Simulation summary

1. ZrNb3 [Immm]: r2SCAN density of states at the Fermi level 1.52 per eV per atom
2. tetragonal SrCaMg2Ni [P4/mmm]: r2SCAN wavelength of the reflectance dip 740 nm, reflectance at the local minimum of the reflection spectrum 48 %
3. hexagonal PdSn6Bi2 [P-62m]: r²SCAN+rVV10 formation enthalpy 0.00 eV per atom
4. MnIr3 [Pmmn]: r2SCAN formation enthalpy -0.20 eV per atom